Hf$_3$N$_8$Si$_3$ (P$\bar{6}$, no. 174)
functional: optB88-vdW
calculated E$_{gap}$: 2.2 eV

B$_2$HfV (Pmn2$_1$, no. 31), +2.25% shear deformation between [001] and [010]
functional: PBEsol
calculated E$_{gap}$: 0.0 eV